First-principles data

With DFT (r2SCAN), we obtain for SrCa8Ag2 (space group C2/m) an occupation n_4d per Ag atom of 9.9 and a silver 4d band centre (filled states only, Fermi level at zero) of -5.05 eV.
Calculations on TaVCo2Sn2 (space group Pm) with DFT (r2SCAN) yield an energy separation ΔE to the next valence band of 0.00 eV.